DFT results

## a-InGaZnO₄ at a low density of 5.53 g/cm³, O atom (bonded to 1 In and 2 Ga; 2.66 Å from the defect) at an O vacancy (charge +2; the missing O was bonded to 2 Ga and 2 Zn; nearest metals Zn at 2.1 Å, Ga at 2.3 Å, Ga at 2.4 Å, Zn at 2.4 Å and Ga at 2.9 Å)
DFT-r2SCAN results
remark: not checked against measurements; a learned potential made the glass; without the cell's charged background, about 0.2 eV higher per unit of positive charge; with the core hole its sign may differ
initial-state O 1s binding energy relative to the average for oxygen in the defect-free film: 1.05 eV
initial-state ΔBE(O 1s) vs. the same atom without the defect: 0.49 eV

## Ga-Zn-O in the amorphous phase (Ga:Zn at. ratio 1:5), O atom (bonded to 1 Ga and 2 Zn; 2.40 Å from the defect) at interstitial H (charge -1; as a hydroxyl; nearest metals Zn at 2.4 Å, Zn at 2.4 Å, Zn at 2.4 Å, Ga at 2.9 Å and Zn at 2.9 Å)
DFT-r2SCAN results
remark: not checked against measurements; a learned potential made the glass; metals trap two of the electrons, and in HSE06 such forms are almost never as stable as charge +1; without the cell's charged background, about 0.2 eV higher per unit of positive charge; with the core hole its sign may differ
initial-state O 1s binding energy relative to the average for oxygen in the defect-free film: -0.12 eV
initial-state ΔBE(O 1s) vs. the same atom without the defect: 0.05 eV

## amorphous In-Zn oxide (In:Zn = 1:3), O atom (bonded to 1 In and 3 Zn; 3.93 Å from the defect) at an O vacancy (charge +2; the missing O was bonded to 1 In and 3 Zn; nearest metals In at 2.1 Å, Zn at 2.3 Å, Zn at 2.7 Å, Zn at 3.1 Å and Zn at 3.2 Å)
DFT-r2SCAN results
remark: not checked against measurements; a learned potential made the glass; without the cell's charged background, about 0.2 eV higher per unit of positive charge; with the core hole its sign may differ
initial-state O 1s binding energy relative to the average for oxygen in the defect-free film: 0.27 eV
initial-state ΔBE(O 1s) vs. the same atom without the defect: 0.12 eV

## a-In–Ga–Zn–O with cation ratio In:Ga:Zn = 4:1:1, O atom (bonded to 2 In and 2 Zn; 2.91 Å from the defect) at interstitial H (charge -1; as a hydroxyl; nearest metals Zn at 2.3 Å, Ga at 2.5 Å, In at 2.5 Å, Zn at 2.7 Å and Ga at 2.8 Å)
DFT-r2SCAN results
remark: not checked against measurements; a learned potential made the glass; it may ionize in a larger cell; metals trap two of the electrons, and in HSE06 such forms are almost never as stable as charge +1; without the cell's charged background, about 0.2 eV higher per unit of positive charge; with the core hole its sign may differ
initial-state O 1s binding energy relative to the average for oxygen in the defect-free film: 0.03 eV
initial-state ΔBE(O 1s) vs. the same atom without the defect: -0.46 eV